Calculated properties

At the DFT (PBE) level, ReW₂O₉ in P-3m1 shows a D(E) averaged from about 0.4 eV below to about 0.4 eV above E_F of 0.141 states/eV per atom.

At the DFT (r2SCAN) level, Bi in P4/nmm (remark: doubtful) shows a D(E) averaged from about 0.4 eV below to about 0.4 eV above E_F of 0.548 states/eV per atom.